Simulation summary

LAK run on calcium palladium oxide Ca4PdO6 (R-3c), -3.6% biaxial strain parallel to (0001), zero out-of-plane strain finished: direction-averaged hole mass mh (harmonic mean) = 1.913 m_0, strain energy Es = 31.07 meV/atom, mean in-plane normal stress in the tension-positive convention = -11.64 GPa
GFN1-xTB (tight binding) run on C4 Hf1 Si3 (P3m1), pressurized to 6 GPa (remark: doubtful) finished: direction-averaged hole mass mh (harmonic mean) = 2.492 m_0
PBEsol run on double perovskite Cs2NaYCl6 (remark: doubtful) finished: direction-averaged hole mass mh (harmonic mean) = 1.734 m_0
r2SCAN run on ordered In0.25Ga0.75P (P3m1), in the unit cell of InGa3As4 finished: direction-averaged hole mass mh (harmonic mean) = 0.256 m_0
PBE+D3(BJ) run on Ge3SiO8 (R-3), -0.8% uniaxial strain along [1-100] finished: direction-averaged hole mass mh (harmonic mean) = 0.935 m_0
LDA run on SnGeSi4 (C2221) finished: direction-averaged hole mass mh (harmonic mean) = 0.155 m_0
PBE+D3(BJ) run on Ge1 O6 Si2 (C222), +2% biaxial strain parallel to (010), zero out-of-plane strain (remark: doubtful) finished: direction-averaged hole mass mh (harmonic mean) = 4.481 m_0
GLLB-SC run on tin platinum sulfide SnPtS4 (P3m1) finished: direction-averaged hole mass mh (harmonic mean) = 1.042 m_0
r2SCAN run on ordered InP0.8As0.2 (I-4m2), (001) plane strained biaxially by +0.75% finished: direction-averaged hole mass mh (harmonic mean) = 0.141 m_0, strain energy Es = 0.756 meV/atom, mean in-plane normal stress in the tension-positive convention = 0.658 GPa
mBJ+SOC run on H1 Se1 Y1 (P-6m2), (0001) plane strained biaxially by +1.5% finished: direction-averaged hole mass mh (harmonic mean) = 0.298 m_0
PBEsol run on yttrium scandium indium nitride YSc4In3N8 (Pm), (001) plane strained biaxially by -2% finished: direction-averaged hole mass mh (harmonic mean) = 0.586 m_0, strain energy Es = 13.63 meV/atom, mean in-plane normal stress in the tension-positive convention = -9.054 GPa
r2SCAN run on Ba3ZrTi2O9 (P4/mmm), +3% biaxial strain in the (100) plane (remark: doubtful) finished: direction-averaged hole mass mh (harmonic mean) = 1.343 m_0
PBEsol run on S1 Se1 W1, 2D form, both in-plane lattice constants changed by -2% finished: direction-averaged hole mass mh (harmonic mean) = 0.500 m_0, strain energy Es = 13.54 meV/atom, average in-plane stress σ2D (+ tensile, − compressive) = -3.674 N/m
LDA run on half-Heusler ScNiSb (F-43m) (remark: doubtful: the gap is so narrow that the bands may be inverted) finished: direction-averaged hole mass mh (harmonic mean) = 0.355 m_0
PBE run on Ge1 O8 Si2 Sn1 (C2) finished: direction-averaged hole mass mh (harmonic mean) = 3.054 m_0
PBE run on Sc2MgCdAl2O8 (Pm), on the lattice of Sc2MgCdGa2O8 finished: direction-averaged hole mass mh (harmonic mean) = 1.684 m_0
rev-vdW-DF2 run on Mg4GeSiO8 (P3m1), -0.8% uniaxial strain along [0001] finished: direction-averaged hole mass mh (harmonic mean) = 2.722 m_0
PW91 run on GeSe, sheet, +3% biaxial strain in its plane finished: direction-averaged hole mass mh (harmonic mean) = 0.395 m_0
PBE run on ordered Ga0.5Al0.5P (P3m1), +1.6% axial strain in the [0001] direction finished: direction-averaged hole mass mh (harmonic mean) = 0.304 m_0
PBE run on CsLiH2O2 (Pm) finished: direction-averaged hole mass mh (harmonic mean) = 1.505 m_0
AM05 run on cubic spinel CdIn2O4, (001) plane strained biaxially by +1.6% (remark: doubtful) finished: direction-averaged hole mass mh (harmonic mean) = 3.056 m_0
PBEsol run on Li2TaNbO6 (R3), +2% biaxial strain in the (0001) plane (remark: doubtful) finished: direction-averaged hole mass mh (harmonic mean) = 2.010 m_0
rVV10 run on Y3In5N8 (Cmm2), +2.4% biaxial strain in the (001) plane (remark: doubtful) finished: direction-averaged hole mass mh (harmonic mean) = 0.543 m_0
GLLB-SC run on In2AlGaO6 (R3), +1.5% shear strain between [1-100] and [0001] (remark: doubtful) finished: direction-averaged hole mass mh (harmonic mean) = 1.799 m_0